Computed values

transition-state theory on r2SCAN+rVV10 gives bis(ethylcyclopentadienyl)ruthenium adsorbed on a full inhibitor layer of CF3COOH (bound by CF3COOH + OH* → C2O2F3* + H2O; 3.4 per nm²) on amorphous SiO2 with 4.1 OH/nm² (in-plane cell area 1.45 nm², pressure of the gas 10 Pa) (remark: not checked against measurements; crowded by its periodic images; one patch of a glass that a learned potential made; the slab has a lower form; with estimated vibrations) a log₁₀ of the equilibrium fractional surface coverage of the undissociated molecule at 250 °C, reactions excluded of -8.3.
r2SCAN+rVV10//PBE0-D3(BJ) gives the gas-phase reaction CH3CCCCH → CH2CCCCH + H a ΔH_rxn at 298 K of 332.8 kJ mol⁻¹.
PBEsol on HSE06 geometries gives an O vacancy (charge 0; 4.6 Å into the amorphous SiO2 from the interface at the Si face (0001) of 4H-SiC; nearest its centre are Si at 1.3 Å, Si at 1.3 Å and O at 2.4 Å) in a stack of nitrided SiO2 on the polar faces of 4H-SiC (remark: atoms' shifts narrowly missed their lab check; one small model of the interface) a defect-induced Si 2p BE shift without final-state effects (mean of 2 atoms 1.3 Å from the defect center) of -0.04 eV, a defect-induced initial-state O 1s binding-energy shift for one atom 2.4 Å from the defect center (lower-valued of 2 site types at that distance) of -0.06 eV, an initial-state contribution to the defect-induced O 1s binding-energy shift ΔE_B of an individual atom 2.4 Å from the defect center (algebraically higher of 2 distinct shifts at that distance) of 0.09 eV, a defect-induced O 1s BE shift without final-state effects (mean of 2 atoms 2.5 Å from the defect center) of -0.01 eV, a defect-induced initial-state O 1s binding-energy shift for one atom 2.6 Å from the defect center (lower-valued of 2 site types at that distance) of -0.04 eV and an initial-state contribution to the defect-induced O 1s binding-energy shift ΔE_B of an individual atom 2.6 Å from the defect center (algebraically higher of 2 distinct shifts at that distance) of 0.02 eV.
rev-vdW-DF2//r2SCAN+rVV10 predicts that the reaction Si-H* + MoCl5 → Si-MoCl4* + HCl at a full inhibitor layer of butylphosphonic acid (bound by BuPO3H2 + H* → PC4H10O3* + H2; 5.1 per nm²), less one molecule per cell, on Si(100)-(2×1) with H-Si-Si-H surface dimers (one H per dimer atom) (1.18 nm² supercell) (remark: not checked against measurements; a higher saddle may lie on the way; an unconfirmed saddle) has a ΔE_TS (vs. separated reactants) of 2.37 eV, a transition-state energy relative to the adsorbed state of 3.01 eV and a change in transition-state energy due to the inhibitor (inhibited − uninhibited, most favorable site on each) of 2.35 eV.